Simulation summary

WC predicts that CsHBr2 (I4/mcm) has a bulk modulus of 12 GPa.